DFT results

When indium monoantimonide-IV in No. 63 is calculated with RPBE (remark: on (001)), the double layer's capacitance in RPBE is 14.0 μF/cm² and the potential of zero charge in RPBE is -0.94 V.

When TiNb2S6 in No. 193 is calculated with RPBE (remark: on (0001)), the double layer's capacitance in RPBE is 11.0 μF/cm² and the potential of zero charge in RPBE is 1.28 V.

We ran RPBE on ε-Ag3Sn (remark: on (001)) and found that its double layer's capacitance in RPBE is 14.6 μF/cm² and its potential of zero charge in RPBE is -0.57 V.

When CrB-type nickel monoboride is calculated with RPBE (remark: on (111)), the double layer's capacitance in RPBE is 14.5 μF/cm² and the potential of zero charge in RPBE is 0.42 V.

When PdPt2Ag12Au21 in No. 2 is calculated with RPBE (remark: on (100)), the double layer's capacitance in RPBE is 14.4 μF/cm² and the potential of zero charge in RPBE is 0.04 V.

When Pd2Te3 in No. 166 is calculated with RPBE (remark: on (0001)), the double layer's capacitance in RPBE is 13.8 μF/cm² and the potential of zero charge in RPBE is -0.19 V.